First-principles data

Q: What does r²SCAN+rVV10//rev-vdW-DF2 give for Mo(NH₂)Cl₃(ad) → Mo(NH)Cl₃(ad) + H(ad) on β-Mo₂N(001) (Mo/N-terminated) (remark: the same calculation in rev-vdW-DF2 missed its lab check; may include the slab's own magnetism)?
A: The activation energy from the adsorbed reactant is 1.60 eV.

Task: estimate the binary-encounter-Bethe (BEB) theory on Hartree-Fock orbitals with an ωB97M-V threshold result for gaseous GeH3(SH) (name: (sulfanyl)germane) (remark: not checked against measurements).
Answer: maximum total EI cross section 8.65 Å² and peak position of the electron-impact ionization cross section 60 eV

Q: What does r²SCAN+rVV10 give for monoclinic (P21/c) Hf0.5Zr0.5O2 with La on 12.5% of the cation sites and compensating vacancies on 3.12% of the O sites (stress-free, one quasi-random Hf14Zr14La4O62 cell)?
A: The effective coordination number of La is 6.6, the average bond distance of La to its bonded neighbors is 2.396 angstrom, the effective coordination number of Hf is 6.4, the average bond distance of Hf to its bonded neighbors is 2.123 angstrom, the effective coordination number of Zr is 6.5 and the average bond distance of Zr to its bonded neighbors is 2.140 angstrom.

Q: What does PBEsol on r²SCAN+rVV10 geometries give for a Pca2_1 HfO₂ (111) slab in vacuum (6 cation layers) (polar axis along c, 1×2 cell, OH⁻ added to the positive face and H⁺ to the negative face, 2 of each per 90 Å² cell) (remark: not checked against measurements)?
A: The surface energy (mean of both faces, relative to the crystal and free H2O at 0 K) is 1.0 J/m2, the energy above the monoclinic bulk (space group P21/c), with H₂O referenced to the free molecule at 0 K is 292.5 meV per cation, the energy of the parent bulk crystal relative to the bulk monoclinic (P21/c) phase is 60.0 meV per cation and the H₂O adsorption energy per pair of charges placed on the faces, relative to the clean slab (negative if exothermic) is -2.598 eV.

Task: estimate the r²SCAN+rVV10 result for the reaction PH2(tBu) → PH(tBu)* + H* (PH2(tBu) = (tert-butyl)phosphine) on bare Si₀.₅Ge₀.₅(100) in the p(2×2) buckled-dimer reconstruction (simulation cell cross-section 1.22 nm²) (remark: one random arrangement of the alloy).
Answer: P–Si separation at the saddle point for the bond that forms 2.27 angstrom, H–Ge separation at the saddle point for the bond that forms 1.93 angstrom, dTS(P–H) of the bond cleaved in the reaction 1.65 angstrom, lower bound on ν_imag of the transition state 789 cm⁻¹ and zero-point correction to the activation energy measured from the separated reactants -0.05 eV

Task: estimate the r²SCAN ΔSCF result for a Ta atom (bonded to 6 N at 2.17 to 2.38 Å and 1 Ta at 2.82 Å; 4.3 Å into the electrode from the electrode's outer plane) in a stack of monoclinic HfO2(001) between TaN(001) electrodes (remark: atoms' shifts narrowly missed their lab check; one small model of the interface; the stack has a lower, rebuilt form).
Answer: EB^F(Ta 4f, solid) − EB^V(Ta 4f, TaF₅ gas) -11.92 eV and Ta 4f binding energy shift relative to the average peak position in the electrode interior 0.02 eV

Q: What does ωB97X-D3(BJ) give for the gas-phase reaction WF6 + cyclo[OSiH2OSiH2OSiH2] → W(OSiH2OSiH2OSiH2F)F5 (second reactant: a molecular model of a siloxane ring of three Si; surface modeled: silica)?
A: The ΔS‡(298 K, 1 bar) relative to separated reactants on the singlet surface is -168.8 J/(mol K) and the ΔZPE‡ (singlet, relative to separated reactants) is 6.2 kJ/mol.

Task: estimate the rev-vdW-DF2 result for the loss of one I atom from adsorbed CH₃CH₂I to the Ir(111) surface, leaving C₂H₅* and I* (remark: this method missed its lab check; further bonds break past the saddle).
Answer: activation energy from the adsorbed reactant 0.21 eV and saddle-point energy with respect to the gaseous reactant -0.96 eV

Task: estimate the HSE06 on r²SCAN geometries result for an H atom (neighbours Zn at 1.78 Å (which has 4 O); nearest O at 2.42 and 2.59 Å) with the most spin in its sphere at interstitial H (charge 0; as H on metal; nearest metals Zn at 1.8 Å, Zn at 2.7 Å, Ga at 3.0 Å, Ga at 3.3 Å and Ga at 3.3 Å) in am-InGaZnO₄ (remark: a learned potential made the glass; this form is never the stable one in HSE06).
Answer: local s spin magnetization inside the PAW sphere 0.310 electrons

Q: What does LAK on r²SCAN geometries give for a Ga atom (bonded to 5 O; 3.13 Å from the defect) at an O vacancy (charge 0; the missing O was bonded to 3 Ga; nearest metals Ga at 1.5 Å, Ga at 1.7 Å, Ga at 2.3 Å, Ga at 3.1 Å and Zn at 3.1 Å) in non-crystalline In–Ga–Zn oxide with [In]:[Ga]:[Zn] = 1:4:1 (remark: such values missed their lab check; a learned potential made the glass)?
A: The gallium-71 quadrupolar coupling C_Q is 18.2 MHz.

Task: estimate the rev-vdW-DF2 result for SiH₃F(ads) → SiH₂F(ads) + H(ads) on Si-terminated tetragonal WSi₂(112) (remark: this method missed its lab check).
Answer: activation energy from the adsorbed reactant 0.26 eV and saddle-point energy with respect to the gaseous reactant -0.02 eV

Task: estimate the DD-RSH-CAM result for Bi_Ge in alpha-germanium(II) telluride (remark: a further charge may be stable; this method missed its lab check).
Answer: highest stable charge state 1 e and lowest charge state that is stable 0.00 e